reaction Ru(chd)(CO)3* → Ru(chd)(CO)2* + CO* on Ru(0001) precovered with 1.3 chd per nm², 1.59 nm² cell, chd: 1,3-cyclohexadiene by rev-vdW-DF2 (remark: the search may have missed a lower arrangement of the layer) => Ru-C separation at the saddle point for the dissociating bond 2.90 Å, imaginary frequency of the transition state (magnitude, rigid slab) 59 cm⁻¹, net adsorbate charge at the transition state from Bader analysis -1.46 e, ZPE difference between transition state and initial state -0.04 eV
InGaZnO₄ (amorphous, quench rate = 3 K/ps), Ga atom (bonded to 4 O; to 5 O without the defect; 3.41 Å from the defect) at interstitial H (charge -1; as H on metal; nearest metals Zn at 1.6 Å, In at 1.8 Å, In at 3.4 Å, In at 3.4 Å and Zn at 3.4 Å) by HSE06 on r²SCAN geometries (remark: such values missed their lab check; a learned potential made the glass; usually not the lowest form at this charge; includes a lasting rearrangement of the glass) => ⁷¹Ga NMR quadrupolar coupling parameter C_Q 19.8 MHz
antipolar o-ZrO₂ (Pbca) with 3.12% Sr cation substitution compensated by 1.56% vacancies on the O sublattice, stress-free, Zr₃₁SrO₆₃ SQS supercell, one configuration by HSE06 on r²SCAN+rVV10 geometries (remark: not checked against measurements) => highest occupied level relative to that of the polar Pca2_1 phase, aligned at the anions -0.11 eV, E_CBM − E_CBM(polar Pca21 phase), aligned at the anions 0.19 eV
an S vacancy near the interface of amorphous HfO2 on monolayer MoS2, 1.5 Å into the monolayer MoS2 from interface 2, at a site bonded to 3 Mo by HISS (remark: one site in one model; the same calculation in HSE06 missed its lab check) => trap level Et(+1/0) measured from EV of the MoS₂ monolayer 0.20 eV
a-InGaO (In:Ga = 1:2), Ga atom (bonded to 5 O; 3.66 Å from the defect) at an O vacancy (charge +2; the missing O was bonded to 2 In and 2 Ga; nearest metals In at 2.1 Å, Ga at 2.4 Å, Ga at 2.5 Å, In at 2.5 Å and Ga at 3.6 Å) by HSE06 on r²SCAN geometries (remark: such values missed their lab check; a learned potential made the glass) => ⁷¹Ga NMR quadrupolar coupling parameter C_Q 13.6 MHz
Ruddlesden-Popper phase Ba₃Zr₂O₇, (001) film at 0% biaxial strain, space group Cmcm by DFT-PBEsol (remark: not checked against measurements; functionals give different space groups) => lowest optical phonon frequency at q = 0 (24-atom cell, no non-analytic correction) 45 cm⁻¹, highest optic-mode wavenumber at the Brillouin-zone centre (cell of 24 atoms, LO–TO splitting omitted) 776 cm⁻¹
antiparallel bilayer of ZrSe2 on GaSe with its upper layer shifted 7/12 of the cell's long diagonal from AbbA AcB stacking, sites lettered from the bottom, anions in capitals, strained to a common lattice, AbbA BaC is at 1/3 by r²SCAN+rVV10 (remark: not checked against measurements) => stacking energy relative to AbbA BaC -4.32 meV per unit cell, perpendicular distance between facing atomic planes of neighbouring layers 3.225 Å, electrostatic potential difference (vacuum above minus vacuum below) -88.2 mV
a-InGaO (In:Ga = 1:5), O atom (neighbours Ga at 1.84 Å (which has 4 O), Ga at 1.84 Å (3 O), In at 2.19 Å (6 O); 2.59 Å from the defect) at an O vacancy (charge +1; the missing O was bonded to 3 Ga; nearest metals Ga at 1.7 Å, Ga at 1.8 Å, Ga at 2.3 Å, Ga at 2.7 Å and Ga at 3.4 Å) by DFT-r2SCAN (remark: not checked against measurements; a learned potential made the glass; the structure isn't a minimum in HSE06; this form is never the stable one in HSE06) => ¹⁷O isotropic hyperfine coupling constant -49.5 MHz, smallest-magnitude principal value of the ¹⁷O hyperfine tensor -37.2 MHz, ¹⁷O hyperfine coupling Ayy (intermediate-magnitude principal value) -37.7 MHz, largest-magnitude ¹⁷O A-tensor principal component -73.6 MHz
Nb–Tc pair (neutral atoms, isolated), lowest-energy spin-unrestricted solution found by scalar-relativistic r²SCAN => ⟨S²⟩ at 1.3 Å 0.40, ⟨S²⟩ at 1.4 Å 0.40, ⟨S²⟩ at 1.5 Å 0.34, ⟨S²⟩ at 1.6 Å 0.24, ⟨S²⟩ at 1.8 Å 0.20, ⟨S²⟩ at 2 Å 1.49
bare TiN(100), reaction CHO2* → H* + CO2 at a full inhibitor layer of HCOOH (bound by HCOOH → CHO2* + ½ H2; 5.6 per nm²), 1.78 nm² cell by rev-vdW-DF2//r²SCAN+rVV10 (remark: r2SCAN+rVV10 missed its lab check on layers' densities and losses; a higher saddle may lie on the way) => activation barrier 2.07 eV
Si0.5Ge0.5(100)-(2×1), with one H on each dimer atom, then modified (added HCl: 1.6 per nm²), recoil ejection of Cl from the surface, kick along the outward normal to the Cl atom, which has 1 Cl-Si bond to the surface and is outermost, 1.22 nm² cell at 0 K by r²SCAN+rVV10 on r²SCAN geometries (remark: not checked against measurements) => energy to remove a neutral Cl atom to infinity without relaxation 4.23 eV
gas-phase formation of TaHF₄ and AlH₂F from TaF₅ and AlH₃ via ligand exchange by CCSD(T)//ωB97X-D3(BJ) (remark: not checked against measurements) => 298 K reaction enthalpy -19.1 kJ mol⁻¹
aqueous-phase HCl attack that cleaves the Al–O bond of the Al-silicate model cluster Al(OH)₂(H₂O)-OSi(OH)₃, reactants plus 3 explicit H2O, preformed etchant complex conc. 1 M, incoming group attaches to the metal first by LC-ωPBE-D3(BJ)/SMD//B3LYP-D4 (remark: this method missed its lab check; the metal has fewer neighbors than in many solids, so may react far more easily than its film; the metal may hold too few waters; ωB97M-V's barriers on metals are below measured ones; forms with a further bridge, which can be much lower, were left out) => Gibbs free energy barrier at 25 °C (largest rise from the reactants or any preceding minimum) 48.1 kJ mol⁻¹, log₁₀(k_TST/s⁻¹) per bond (25 °C, [preassociated etchant] = 1 M) 4.4
Si(100)-(2×1) with two F atoms per dimer, one at each end, C atom (in C2H5; bonded to 2 H and C, and to Si of the surface) of reacted GaEt3 (split into C4H10FGa (with F from the slab, with no bond to the surface) and C2H5 (on Si)), coverage = 0.85/nm2 by r²SCAN ΔSCF on r²SCAN+rVV10 geometries (remark: its lab check passed, but had no case like this; other products may be lower) => carbon 1s ionisation energy referred to the adsorbate-free surface's vacuum level after calibration against a single measured line 290.05 eV
hexagonal La2O3 (space group P-3m1), interstitial H, net spin 0 μB at charge +1 and 1 μB at charge 0 by HISS (remark: one charge is never the lowest (negative U)) => generalised configuration coordinate offset ΔQ between the +1 and 0 charge states 2.89 amu^½ Å, largest shift in atomic position between the relaxed +1 and 0 charge states 0.12 Å
Ca-substituted m-phase HfO₂ (P21/c) with a Ca cation fraction of 6.25% and a compensating O-vacancy fraction of 3.12%, stress-free, Hf₃₀Ca₂O₆₂ SQS supercell, one configuration by r²SCAN+rVV10 => average low-frequency dielectric constant at constant strain 16.9, smallest eigenvalue of the static εr tensor at zero strain change 14.4, intermediate principal static dielectric constant (strain-clamped) 17.6, largest eigenvalue of the static dielectric tensor at fixed strain 18.7
M-phase (P21/c) ZrO₂ (1̄11) film with 5 layers of metal ions and vacuum on both sides, 2 O removed per 44 Å² of each surface, with 2 F added in place of each by r²SCAN+rVV10 (remark: not checked against measurements) => in-plane surface stress τ in the direction of the 6.76 Å cell vector (positive in tension) -0.03 N/m, surface stress τ transverse to the 6.76 Å unit-cell edge (τ > 0 tensile) -0.28 N/m, shear surface stress abs(f12) (axis 1 along the 6.76 Å lattice vector) 0.78 N/m
gaseous SeO3⁻, doublet, anion of: selenium trioxide by ωB97X-D3(BJ) => q_Hirshfeld(Se) 0.40 e, Hirshfeld charge on each O atom -0.47 e, Hirshfeld atomic spin population of selenium 0.34, Hirshfeld spin population on each O atom 0.22
baddeleyite-type HfO₂, Ti interstitial (Tiᵢ), net magnetization 1 μB (q = +1), 0 μB (q = 0) by HISS (remark: the spin is unsure; this method missed its lab check) => trap level Et − Ev (0/+) 5.87 eV, trap depth Ec − Et (0/+) 0.70 eV
β-Ga2O3 (space group C2/m), Sn on Ga's site, on the 4i site with 6 O neighbours at a mean 2.00 Å by DD-RSH-CAM (remark: this method missed its lab check) => upper limit of the stable charge-state range 1 e, lowest stable charge state q 0.00 e
gaseous SbHBr⁻, singlet, anion of: bromohydridoantimony by ωB97X-D3(BJ) => q_Hirshfeld(Sb) -0.48 e, q_Hirshfeld(H) -0.12 e, q_Hirshfeld(Br) -0.40 e
As1 Ga1 (space group No. 216), substitutional Cu on the Ga site at the As-core 30° Shockley partial, Burgers vector 1/6⟨112⟩, line along ⟨110⟩, glide plane (111), core structure: glide set, with its core atoms paired along the line, one defect per 16.0 Å of line by DFT-r2SCAN (remark: not checked against measurements) => charge transition level ε(+1/0) in the bulk, relative to the VBM 0.01 eV, charge transition level ε(0/-1) in the bulk, relative to the VBM 0.12 eV, charge transition level ε(-1/-2) in the bulk, relative to the VBM 0.40 eV
the aqueous cleavage of the Ti-N bond of Ti(OH)3-NHTi(OH)3 (a cluster model of the oxidised surface of a nitride of Ti) by H2SO4, 3 further explicit waters, etchant at 1 mol/L, its parts already together, a path on which the metal first binds the new group by ωB97M-V/C-PCM//B3LYP-D4 (remark: this method missed its lab check; no saddle was found, so a constrained structure stands in for it; includes the metal's uptake of water; the metal may hold too few waters; forms with a further bridge, which can be much lower, were left out) => ΔG(separated reactants → Ti-N cleavage TS3) at 25 °C -81.7 kJ mol⁻¹
Si₂N₂O (amorphous), reaction Si-O + HBr → Si-Br + H-O of one molecule with one Si-O bond, one representative site, d(Si–O) = 1.6 Å, ∠Si–O–Si = 145°, attacked Si bound to 3 O + 1 N, leaving O to 2 Si by rev-vdW-DF2 on r²SCAN+rVV10 geometries (remark: not checked against measurements; a learned potential made the glass; other bonds change too) => insertion energy of the intact molecule from the gas phase to a site beside the bond in the empty glass 2.76 eV